DFT results

PW91 gives hexagonal titanium tungsten ruthenium carbide (TiWRuC) in P63mc a density of states within about 0.2 eV of the Fermi level of 0.679 states/eV per atom.